Simulation summary

Q: What does r2SCAN meta-GGA give for Mo2Be3B2 (molybdenum beryllium boride) (C2/m)?
A: The optical reflectivity R at 450 nm is 46 %, the optical reflectivity R at 550 nm is 51 %, the optical reflectivity R at 633 nm is 53 % and the optical reflectivity R at 650 nm is 53 %.

Q: What does r2SCAN meta-GGA give for SrCu5 intermetallic (F-43m)?
A: The optical reflectivity R at 450 nm is 56 %, the optical reflectivity R at 550 nm is 58 %, the optical reflectivity R at 633 nm is 57 % and the optical reflectivity R at 650 nm is 60 %.

Q: What does r2SCAN meta-GGA give for Zr5GeBi2 (Pbam)?
A: The optical reflectivity R at 450 nm is 41 %, the optical reflectivity R at 550 nm is 49 %, the optical reflectivity R at 633 nm is 50 % and the optical reflectivity R at 650 nm is 51 %.

Q: What does r2SCAN meta-GGA give for Sc3P2Se (P63/mmc)?
A: The optical reflectivity R at 450 nm is 34 %, the optical reflectivity R at 550 nm is 31 %, the optical reflectivity R at 633 nm is 30 % and the optical reflectivity R at 650 nm is 30 %.

Task: estimate the r2SCAN meta-GGA result for BaRhAs2 (barium rhodium arsenide) (Cmcm).
Answer: optical reflectivity R at 450 nm 42 %, optical reflectivity R at 550 nm 44 %, optical reflectivity R at 633 nm 46 % and optical reflectivity R at 650 nm 45 %

Task: estimate the r2SCAN meta-GGA result for Ca2Cu3In intermetallic (Fmmm).
Answer: optical reflectivity R at 450 nm 58 %, optical reflectivity R at 550 nm 62 %, optical reflectivity R at 633 nm 67 % and optical reflectivity R at 650 nm 67 %

Task: estimate the r2SCAN meta-GGA result for Ir3Ga2Al intermetallic (P4/mmm).
Answer: optical reflectivity R at 450 nm 42 %, optical reflectivity R at 550 nm 45 %, optical reflectivity R at 633 nm 48 % and optical reflectivity R at 650 nm 49 %

Task: estimate the r2SCAN meta-GGA result for Zr3Pt3ZnAl2 intermetallic (Amm2).
Answer: optical reflectivity R at 450 nm 51 %, optical reflectivity R at 550 nm 58 %, optical reflectivity R at 633 nm 59 % and optical reflectivity R at 650 nm 58 %

Q: What does r2SCAN meta-GGA give for MgNi4Al3 intermetallic (P4/mmm)?
A: The optical reflectivity R at 450 nm is 50 %, the optical reflectivity R at 550 nm is 40 %, the optical reflectivity R at 633 nm is 43 % and the optical reflectivity R at 650 nm is 45 %.

Task: estimate the r2SCAN meta-GGA result for Nb3CP (Cmcm).
Answer: optical reflectivity R at 450 nm 52 %, optical reflectivity R at 550 nm 53 %, optical reflectivity R at 633 nm 53 % and optical reflectivity R at 650 nm 53 %

Task: estimate the r2SCAN meta-GGA result for LaAu7Ga5 intermetallic (Imm2).
Answer: optical reflectivity R at 450 nm 65 %, optical reflectivity R at 550 nm 73 %, optical reflectivity R at 633 nm 75 % and optical reflectivity R at 650 nm 76 %

Task: estimate the r2SCAN meta-GGA result for La2InAl3 intermetallic (Fmmm).
Answer: optical reflectivity R at 450 nm 49 %, optical reflectivity R at 550 nm 46 %, optical reflectivity R at 633 nm 47 % and optical reflectivity R at 650 nm 47 %